{"compound": "a-SiO2 slab with 4.1 surface OH per nm²", "system": "reaction [CHO2]* + Ru(tmm)(CO)3 → [CHO2]Ru(tmm)(CO)2* + CO (Ru(tmm)(CO)3 = tricarbonyl(trimethylenemethane)ruthenium) at a full inhibitor layer of HCOOH (bound by HCOOH + OH* → CHO2* + H2O; 4.1 per nm²), less one molecule per cell,, 1.45 nm² supercell, gas pressure 10 Pa", "method": "transition-state theory on r2SCAN+rVV10", "remark": "not checked against measurements; an unconfirmed saddle; one patch of a glass that a learned potential made; the slab has a lower form; with estimated vibrations", "Arrhenius activation energy of the reaction from the adsorbed state (250 °C) [eV]": 1.70, "log10 of the prefactor of the reaction from the adsorbed state in s⁻¹ (250 °C)": 11.9, "log10 of the rate constant of the reaction from the adsorbed state in s⁻¹ (250 °C)": -4.5, "log10 of the reverse rate constant in s⁻¹ (250 °C)": 8.1, "log10 of the reaction probability per collision (250 °C)": -17.4}